## rhombohedral AlO6Sc2Y in R3
r2SCAN results
V/N: 11.3 Å³ per atom

## tetragonal Ni4ScZn8 in I4/mmm
PBE results
V/N: 13.9 Å³ per atom